First-principles data

The etch step (*N)2SiF2 + Cl2(g) → (*N)SiClF2 + *NCl (Cl2 breaking the Si-N back bond; once the site has reacted with 1 HF; the site also has a dative bond to *NH2) on β-Si3N4(0001) with surface densities of 6.0 NH2/nm² and 6.0 NH/nm² (simulation cell with a 1.50 nm² cross-section parallel to the surface) was studied in transition-state theory on RPBE//r2SCAN+rVV10 (remark: r2SCAN+rVV10 missed its lab check on barriers; a higher saddle may lie on the way; a lower path may exist), where its log10 r (r in s⁻¹ per free site) from the gas phase at 1 Torr, 25 °C equals -27.8, its log10 r (r in s⁻¹ per free site) from the gas phase at 1 Torr, 250 °C equals -14.9 and its log10 r (r in s⁻¹ per free site) from the gas phase at 1 Torr, 600 °C equals -7.9.